DFT results

Calculations on a free-standing (101) film of 8 cation layers cut from polar orthorhombic (Pca21) HfO2 (polar axis c, with 3 HF taken up on each face per 36 Å² cell) with r²SCAN+rVV10 (remark: not checked against measurements; includes the effect of the field from its faces' net charge; it may have no barrier to the lower form; only metastable) yield a surface excess energy per unit area relative to the parent crystal and gaseous HF at 0 K, averaged over both sides of -0.549 J/m2, an energy with respect to the bulk monoclinic (P21/c) phase and isolated HF at 0 K of -111.2 meV per cation and an E − E_min (E_min: lowest energy found for this film) of 116 meV per cation.

Calculations on a free-standing Hf0.5Zr0.5O2 slab (parent phase: polar orthorhombic Pca21, orientation: (001), cation layers: 8) (polar c axis, alternating Hf/Zr layers, bare surfaces named for the polarization before relaxation) with r²SCAN+rVV10 (remark: not checked against measurements; the film left that phase as it relaxed, and what it became depends on the search) yield a surface excess energy per unit area relative to the parent crystal, averaged over both sides of 1.791 J/m2, an energy difference E − Em (m: bulk monoclinic P21/c phase) of 408.8 meV per cation and a vacuum level of the positively polarized surface relative to the negatively polarized surface of 0.00 eV.

Calculations on a cubic-derived (Fm-3m) ZrO2 (100) film with 6 layers of metal ions and vacuum on both sides (surface loading of 1 H2O for every 26 Å² of each face) with one-shot HSE06 on r²SCAN+rVV10 orbitals and geometries (remark: not checked against measurements; the film left that phase as it relaxed, and what it became depends on the search) yield a surface excess energy per unit area relative to the parent crystal and gaseous H2O at 0 K, averaged over both sides of 0.011 J/m2 and an energy with respect to the bulk monoclinic (P21/c) phase and isolated H2O at 0 K of 177.4 meV per cation.

Calculations on a (100) slab in vacuum with 8 cation layers cleaved from bulk rock-salt GaN (space group Fm-3m) (2×2 supercell, 2 HF adsorbed on each surface per 36 Å² cell) with one-shot HSE06 on r²SCAN+rVV10 orbitals and geometries (remark: not checked against measurements; the film left that phase as it relaxed, and what it became depends on the search) yield a surface excess energy per unit area relative to the parent crystal and gaseous HF at 0 K, averaged over both sides of -5.644 J/m2, an energy above the bulk hexagonal wurtzite phase (P63mc) plus free HF at 0 K of 188.4 meV per cation and an energy of adsorption on the initially bare film, per HF (negative when energetically favoured) of -7.404 eV.